Al4PBi2Sb (Pmm2) was studied in DFT (PBEsol), where its E_form equals -0.05 eV atom⁻¹.
Within MACE-MPA-0 (machine-learned potential), MnRuCo2Pt2Ni2 (P4/mmm) is found to have an E_form of -0.04 eV atom⁻¹.
Li2Be2SiS (P4mm) was studied in RPBE (remark: doubtful: it includes the strain energy of another functional's geometry), where its E_form equals -0.35 eV atom⁻¹.
SbBiSeTe2 (R3m) was studied in PBEsol+D3(BJ) (remark: doubtful: it includes the strain energy of another functional's geometry), where its E_form equals -0.21 eV atom⁻¹.
Within r2SCAN meta-GGA, YPbPS (P4/mmm) (remark: doubtful: it includes the strain energy of another functional's geometry) is found to have an E_form of -1.24 eV atom⁻¹.
Rb3Cl2Br (P-3m1) was studied in PET-OMat-S (machine-learned potential), where its E_form equals -1.95 eV atom⁻¹.
PtMoSe3Te (P3m1) was studied in DFT-LDA (remark: doubtful: it includes the strain energy of another functional's geometry), where its E_form equals -0.22 eV atom⁻¹.
Within MACE-MPA-0 (machine-learned potential), TiIr2Al (P4/mmm) is found to have an E_form of -0.91 eV atom⁻¹.
Within DFT (PBE), GdAgPb (P63/mmc) is found to have an E_form of -0.39 eV atom⁻¹.
Within PET-OMat-S (machine-learned potential), MnCr2CoB2 (Cm) is found to have an E_form of -0.36 eV atom⁻¹.
Zr3Ti3CrN7 (Cm) was studied in r2SCAN meta-GGA (remark: doubtful: it includes the strain energy of another functional's geometry), where its E_form equals -1.75 eV atom⁻¹.
Within MACE-MPA-0 (machine-learned potential), GeSnO4 (Cmmm) is found to have an E_form of -1.76 eV atom⁻¹.